With r2SCAN meta-GGA, we obtain for monoclinic Ni5Ce2B4 (#12) a per-atom electron population of the occupied B(2p) states of 2.7 and a band center ε_2p − E_F of occupied B states of -4.42 eV.

Calculations on SmAsS (Pnma) with r2SCAN meta-GGA yield an interband contribution to ε_2 at 0.5 eV of 17, an interband contribution to ε_2 at 0.75 eV of 18, an interband contribution to ε_2 at 1 eV of 18, an interband contribution to ε_2 at 1.25 eV of 15, an interband contribution to ε_2 at 1.5 eV of 14 and an interband contribution to ε_2 at 2 eV of 18.